monoclinic Bi4As3Se [No. 6] by DFT-PBEsol => ΔEf -0.06 eV per atom
monoclinic Ag5BiO5 [No. 12] by MACE-MPA-0 (machine-learned potential) => ΔEf -0.44 eV per atom
ZnBeSeTe [P3m1] by DFT-PBEsol => ΔEf -0.47 eV per atom
Nb4Ru2CoCu [Amm2] by DFT-r2SCAN => ΔEf -0.08 eV per atom
tetragonal MgCo2Sn [No. 123] by MACE-MPA-0 (machine-learned potential) => ΔEf -0.02 eV per atom
orthorhombic YHfNO2 [No. 24] by MS2 (remark: doubtful: it includes the strain energy of another functional's geometry) => ΔEf -2.86 eV per atom
orthorhombic Nb4Al [No. 69] by vdW-DF2 (remark: doubtful: it includes the strain energy of another functional's geometry) => ΔEf -0.07 eV per atom
monoclinic Au5BiO5 [No. 12] by DFT (LDA) (remark: doubtful: it includes the strain energy of another functional's geometry) => ΔEf -0.13 eV per atom
hexagonal CeCu3B2 [No. 191] by DFT-PBEsol => ΔEf 0.08 eV per atom
MgAg2GeS4 [I-42m] by DFT-HSE06 => ΔEf -0.62 eV per atom
CaWAs3 [C2/m] by DFT-PBEsol => ΔEf -0.11 eV per atom
monoclinic Ca2Ti2SnO8 [No. 12] by mBEEF (remark: doubtful: it includes the strain energy of another functional's geometry) => ΔEf -3.07 eV per atom
trigonal WMo2S2Se2Te2 [No. 156], P3m1 order with 4% unlike pairs by rVV10 => ΔEf -0.49 eV per atom
monoclinic LuSbO4 [No. 14] by DFT-r2SCAN => ΔEf -2.61 eV per atom
trigonal MgPbZnSe3 [No. 156] by DFT-r2SCAN => ΔEf -0.84 eV per atom
NaBiSn2O6 [C2/m] by MACE-MPA-0 (machine-learned potential) => ΔEf -1.57 eV per atom
Y5Ti3N8 [I4/mmm], C2/m order with 58% unlike pairs by DFT (LDA) (remark: doubtful: it includes the strain energy of another functional's geometry) => ΔEf -1.92 eV per atom
TaMnIrNi [Pmmm] by DFT-r2SCAN (remark: doubtful) => ΔEf -0.42 eV per atom
tetragonal VRuCoCd [No. 99] by AM05 (remark: doubtful: it includes the strain energy of another functional's geometry) => ΔEf -0.02 eV per atom
tetragonal Sr2Co3Sb4 [No. 115] by DFT-r2SCAN => ΔEf -0.41 eV per atom
trigonal CdAl2SnO6 [No. 164] by MACE-MPA-0+D3(BJ) (machine-learned potential) => ΔEf -2.24 eV per atom
GaAl7As8 [Pmm2] by DFT-HSE06 (remark: doubtful: it includes the strain energy of another functional's geometry) => ΔEf -0.62 eV per atom
tetragonal Zr2TiZn3 [No. 123] by AM05 (remark: doubtful: it includes the strain energy of another functional's geometry) => ΔEf -0.26 eV per atom
tetragonal LaYAgAl [No. 99] by PET-OMat-S (machine-learned potential) => ΔEf -0.36 eV per atom